| compound | space group | method | result |
|---|---|---|---|
| FeCa₂O₃Br | P4/nmm, #129 | DFT (r2SCAN) | mean atomic spin moment of iron including its induced spin density 4.68 μ_B |
| CrVAsO6 | P42nm | r²SCAN+U | mean atomic spin moment of chromium including its induced spin density 3 μ_B; mean atomic spin moment of vanadium including its induced spin density 1 μ_B |
| SnIn₂CoO₆ | R3, #146 | r²SCAN+U | mean atomic spin moment of cobalt including its induced spin density 3 μ_B |
| Al₂NiAc₃O₉ | P3̄m1, #164 | DFT (r2SCAN) | mean atomic spin moment of nickel including its induced spin density 1 μ_B |
| CrNaF₄ | P2₁/c, #14 | r²SCAN+U | mean atomic spin moment of chromium including its induced spin density 3 μ_B |
| Ni₆CuS₈ | R3̄, #148 | DFT (r2SCAN) | mean atomic spin moment of nickel including its induced spin density 0.40 μ_B |
| Li2VCl4 | Cmmm | r²SCAN+U | mean atomic spin moment of vanadium including its induced spin density 3 μ_B |
| Sn₂Sc₂Y₂N | I4/mmm, #139 | DFT (r2SCAN) | mean atomic spin moment of yttrium including its induced spin density 0.22 μ_B; mean atomic spin moment of scandium including its induced spin density 0.25 μ_B |
| Y2ScAs2 | P4/mbm | DFT (r2SCAN) | mean atomic spin moment of scandium including its induced spin density 0.75 μ_B |
| Gd₂RaF₈ | C2/m, #12 | DFT (r2SCAN) | mean atomic spin moment of gadolinium including its induced spin density 7 μ_B |
| Fe₂HgCsCl₈ | C2, #5 | DFT (r2SCAN) | mean atomic spin moment of iron including its induced spin density 4.49 μ_B |
| Cu₂Ba₃O₄F₂ | I4/mmm, #139 | DFT (r2SCAN) | mean atomic spin moment of copper including its induced spin density 0.59 μ_B |
| ZnAgF₆ | P3̄1c, #163 | DFT (r2SCAN) | mean atomic spin moment of silver including its induced spin density 1 μ_B |
| MoNaFr₂F₆ | Fm3̄m, #225 | r²SCAN+U | mean atomic spin moment of molybdenum including its induced spin density 3 μ_B |
| EuK₂GeSe₅ | P2₁/c, #14 | r²SCAN+U | mean atomic spin moment of europium including its induced spin density 6.97 μ_B |
| HfGeMoO₆ | P4₂nm, #102 | r²SCAN+U | mean atomic spin moment of molybdenum including its induced spin density 2 μ_B |